Simulation summary

1. NaLi₂MoO₄ (P4̄2₁m): LAK (remark: doubtful: it includes the strain energy of another functional's geometry) energy relative to the I4̄2m ordering 457.2 meV per atom
2. ordered Cs₂Sr₀.₅Ca₀.₅MgBi₂ (Ama2): PBEsol energy relative to the I4̄2m ordering 7.295 meV per atom
3. Cu2CdHfSe4 (Aem2): PBEsol energy relative to the I4̄2m ordering 67.24 meV per atom
4. NaHg₂GaS₄ (Ama2): PBEsol energy relative to the I4̄2m ordering 39.16 meV per atom
5. LiHg2TlTe4 (C2): PET-OMAD-S (machine-learned potential) energy relative to the I4̄2m ordering -0.714 meV per atom
6. Cu₃SbSe₄ (Pmm2): HSE06 (remark: doubtful: it includes the strain energy of another functional's geometry) energy relative to the I4̄2m ordering 116.8 meV per atom
7. Cu₂MoSe₄ (C2): LDA (remark: doubtful: it includes the strain energy of another functional's geometry) energy relative to the I4̄2m ordering 73.70 meV per atom
8. Ag₂CdSnSe₄ (Aem2): LDA (remark: doubtful: it includes the strain energy of another functional's geometry) energy relative to the I4̄2m ordering 60.37 meV per atom
9. MgTl2HfTe4 (P4/nbm): TM energy relative to the I4̄2m ordering 2.115 meV per atom
10. Ag₃AlS₄ (Amm2): PBEsol+D3 (remark: doubtful: it includes the strain energy of another functional's geometry) energy relative to the I4̄2m ordering 11.91 meV per atom
11. LiCuAg₂Cl₄ (Amm2): LDA (remark: doubtful: it includes the strain energy of another functional's geometry) energy relative to the I4̄2m ordering 0.405 meV per atom
12. NaCuIn₂Se₄ (Ama2): Hartree-Fock (remark: doubtful: it includes the strain energy of another functional's geometry) energy relative to the I4̄2m ordering 55.19 meV per atom
13. ordered Cd₀.₂₅Hg₀.₅Zn₀.₂₅S (Ama2): HSE06 energy relative to the I4̄2m ordering 13.56 meV per atom
14. MgLi₂SiS₄ (Ama2): PBEsol energy relative to the I4̄2m ordering 186.5 meV per atom
15. Cu2MgCl4 (Aem2): BEEF-vdW (remark: doubtful: this method may have relaxed the cell to another structure than the given one) energy relative to the I4̄2m ordering 9.887 meV per atom
16. MgGa2SiAs4 (C2): SG4 energy relative to the I4̄2m ordering 22.78 meV per atom
17. ordered InP₀.₂₅As₀.₂₅Sb₀.₅ (Ama2): PBEsol energy relative to the I4̄2m ordering 0.293 meV per atom
18. ordered ZnS₀.₅Se₀.₂₅Te₀.₂₅ (C2): Stillinger-Weber (force field) energy relative to the I4̄2m ordering -6.650 meV per atom
19. Ni₃GeS₄ (Amm2): HSE06 (remark: doubtful: it includes the strain energy of another functional's geometry) energy relative to the I4̄2m ordering 19.50 meV per atom
20. ordered In₀.₇₅Al₀.₂₅Sb (Amm2): WC (remark: doubtful: it includes the strain energy of another functional's geometry) energy relative to the I4̄2m ordering 6.312 meV per atom
21. Cu2CdGeTe4 (C2): AM05 (remark: doubtful: it includes the strain energy of another functional's geometry) energy relative to the I4̄2m ordering 10.66 meV per atom
22. Mg₂AgAlS₄ (I4̄): PBEsol energy relative to the I4̄2m ordering 10.53 meV per atom
23. BaLi2GeS4 (I-4): PET-OMat-S (machine-learned potential) energy relative to the I4̄2m ordering 150.1 meV per atom
24. ordered Mg₀.₂₅Cd₀.₂₅Hg₀.₅Se (Amm2): TPSSh (remark: doubtful: it includes the strain energy of another functional's geometry) energy relative to the I4̄2m ordering 1.300 meV per atom